First-principles data

[LAK + Landauer transport] W at the (21-31) twin GB in Ru (hcp), substituting for Ru, 3.21 solute atoms per nm² (remark: the same calculation in r2SCAN missed its lab check on pure metals' clean boundaries; may not be converged): increase in resistance-area product over the clean boundary = 0.087 fΩ m², ASR (area-specific resistance) = 0.866 fΩ m², average probability of electron reflection = 56.8 %, Landauer conductance per unit area = 0.6559 ×10¹⁵ S/m²
[r2SCAN + Landauer transport] C at the Σ5 (210)[001] symmetric tilt grain boundary in bcc Mo, interstitial, 1.13 solute atoms per nm² (remark: this method missed its lab check on pure metals' clean boundaries; may not be converged): increase in resistance-area product over the clean boundary = -0.010 fΩ m², ASR (area-specific resistance) = 0.936 fΩ m², average probability of electron reflection = 53.1 %, Landauer conductance per unit area = 0.5678 ×10¹⁵ S/m²
[LAK + Landauer transport] C at the Σ13 (510)[001] symmetric tilt grain boundary in fcc Cu, interstitial, 1.02 solute atoms per nm² (remark: the same calculation in r2SCAN missed its lab check on pure metals' clean boundaries; may not be converged): increase in resistance-area product over the clean boundary = 0.136 fΩ m², ASR (area-specific resistance) = 0.251 fΩ m², average probability of electron reflection = 22.1 %, Landauer conductance per unit area = 0.8780 ×10¹⁵ S/m²
[PBEsol + Landauer transport] N at the Σ11 (113)[1-10] symmetric tilt grain boundary in fcc Rh, interstitial, 1.19 solute atoms per nm² (remark: the same calculation in r2SCAN missed its lab check on pure metals' clean boundaries; may not be converged): increase in resistance-area product over the clean boundary = 0.040 fΩ m², ASR (area-specific resistance) = 0.241 fΩ m², average probability of electron reflection = 36.1 %, Landauer conductance per unit area = 1.499 ×10¹⁵ S/m²